crystal; case; method; remark; Ce solution energy with fluorite CeO2 as the Ce source and monoclinic HfO2 as the sink [eV per Ce]; absolute difference in vacuum-level step between the doped and undoped films [eV]
unsupported (101) nanosheet comprising 6 cationic layers of t-Hf0.5Zr0.5O2 (P42/nmc); indexed on a 3.6 × 3.6 × 5.2 Å cell, Hf and Zr in alternate planes, bare, doped with 1 Ce for Hf per 45 Å² cell, dopants in the middle layers; r²SCAN on r²SCAN+rVV10 geometries; not checked against measurements; 0.277; 0.00